{"compound": "tetragonal BSbO4", "space_group": "I4_1/amd", "method": "SevenNet-l3i5 (machine-learned potential)", "bulk modulus [GPa]": 182}
{"compound": "tetragonal PF5", "space_group": "I4/m", "method": "PET-OMat-S+D3(BJ) (machine-learned potential)", "bulk modulus [GPa]": 21}
{"compound": "hexagonal ordered Si0.5Ge0.5", "space_group": "P6_3/mmc", "method": "optB88-vdW", "bulk modulus [GPa]": 62}
{"compound": "trigonal SrCdSnH2", "space_group": "P3m1", "method": "r²SCAN", "bulk modulus [GPa]": 39}
{"compound": "tetragonal TaN", "space_group": "I4_1md", "experiment": "TaN (phase not stated): bulk modulus = 288 GPa", "method": "PET-MAD-S 1.6+D3(BJ) (machine-learned potential)", "bulk modulus [GPa]": 281}
{"compound": "cubic ScPt3", "space_group": "Pm-3m", "system": "with the lattice vectors of ScGa3", "method": "GGA-PBEsol", "bulk modulus [GPa]": 155}
{"compound": "CsCl-type ScPt", "method": "DFT-LDA", "bulk modulus [GPa]": 162}
{"compound": "MgZn2SSe2", "space_group": "P-3m1", "method": "GGA-PBE", "bulk modulus [GPa]": 71}
{"compound": "trigonal Pb2CdSe3", "space_group": "P-3m1", "method": "PET-MAD-S 1.6 (machine-learned potential)", "bulk modulus [GPa]": 54}
{"compound": "tetragonal AgHf2Sb3", "space_group": "P-4m2", "method": "PET-OMat-S (machine-learned potential)", "bulk modulus [GPa]": 87}
{"compound": "cubic MgIr2O4", "space_group": "Fd-3m", "method": "MACE-MPA-0 (machine-learned potential)", "bulk modulus [GPa]": 137}
{"compound": "rhombohedral ordered GaSe0.75S0.25", "space_group": "R3m", "method": "BLYP+D3(BJ)", "bulk modulus [GPa]": 42}
{"compound": "monoclinic NbMoS4", "space_group": "Cm", "method": "GFN1-xTB (tight binding)", "remark": "doubtful: it relaxed to a cell whose proportions differ from the given one's by over 8%", "bulk modulus [GPa]": 49}
{"compound": "tetragonal SrCa2F6", "space_group": "I4/mmm", "method": "r2SCAN+D3(BJ)", "bulk modulus [GPa]": 86}
{"compound": "monoclinic ordered Ta0.5Nb0.5P", "space_group": "Cm", "method": "PET-OMat-S (machine-learned potential)", "bulk modulus [GPa]": 195}
{"compound": "orthorhombic VMoN2", "space_group": "Pmm2", "method": "MACE-MPA-0 (machine-learned potential)", "bulk modulus [GPa]": 339}
{"compound": "Ge", "experiment": "bulk modulus = 74.9 GPa (diamond structure, 295 K)", "method": "GFN1-xTB (tight binding)", "bulk modulus [GPa]": 69}
{"compound": "ZnTiO3", "space_group": "R-3c", "method": "SevenNet-0 (machine-learned potential)", "bulk modulus [GPa]": 201}
{"compound": "cubic Cs2PbGeI6", "space_group": "Fm-3m", "method": "GGA-PBEsol", "bulk modulus [GPa]": 19}
{"compound": "Pt3Ni3GeSi2", "space_group": "I-4m2", "method": "PET-OMat-S (machine-learned potential)", "bulk modulus [GPa]": 173}
{"compound": "Ba2ZrNbO6", "space_group": "P4/mmm", "method": "GGA-PBE", "bulk modulus [GPa]": 158}
{"compound": "Al2PAs", "space_group": "R3m", "method": "GGA-PBE", "bulk modulus [GPa]": 75}
{"compound": "monoclinic ordered Ge1.5Si1.5N4", "space_group": "Cc", "method": "MACE-MPA-0 (machine-learned potential)", "bulk modulus [GPa]": 182}
{"compound": "trigonal Al2GaSb2As", "space_group": "P3m1", "method": "PBE+D3(BJ)", "bulk modulus [GPa]": 56}